Simulation summary

- Bi2MoO5Cl2 (P2/c): r2SCAN+rVV10 V/N 16.6 Å^3/atom
- BiSbSm2 (R-3m): r2SCAN meta-GGA V/N 32.4 Å^3/atom
- Ba2MnO3 (Pnma): r2SCAN+U magnetization M 0.00 Bohr magnetons per atom
- Co3CuGa4 (P4/mmm): r2SCAN+rVV10 enthalpy of formation -0.16 eV/atom
- spinel Fe2O4Zn: r2SCAN+U maximum local magnetic moment 4.01 μ_B, saturation magnetisation μ_0M_s 0.00 T, FM stabilisation energy against the most favourable competing order -6 meV per magnetic atom; vs experiment: ordered moment 4 μB (for Fe, 4.2 K); Fe2O4Zn (spinel, Fd-3m): saturation magnetisation 0.197 T (film, nanostructure, sputtered, annealed 400 C in air, nanocrystalline, cation-disordered, field in plane)
- N9Nb2Ti7 (Fm-3m), neutral vacant nitrogen site, N-rich: r2SCAN meta-GGA defect formation enthalpy ΔHf 0.71 eV
- AlAu (Pnma), (111) slab: DFT-LDA E_surf 1.28 J/m²
- PdTi (Pnma): r2SCAN meta-GGA magnetization M 0.00 Bohr magnetons per atom
- F16La16Ni7O24V (P1): r2SCAN+U enthalpy of formation -3.38 eV/atom
- AgPt (P4/mmm): r2SCAN meta-GGA magnetization M 0.00 Bohr magnetons per atom
- Cu3Ge2Ta2O12 (Pn-3), (100) surface: r2SCAN+U (remark: may be polar) E_surf 1.48 J/m²
- HgRb2Se (Fm-3m), neutral vacant selenium site: r2SCAN+rVV10 net magnetic moment of the vacancy supercell relative to the pristine supercell 0.00 μ_B